compound	space group	case	method	result
ordered NiGe<sub>0.125</sub>Si<sub>0.875</sub>	P-1	-	r²SCAN	formation energy -0.44 eV per atom
Ir-Au-Be compound Ir<sub>2</sub>AuBe<sub>3</sub>	P4/mmm	193Ir Mössbauer spectrum	r²SCAN	isomer shift against Ir metal (Ir) -0.14 mm/s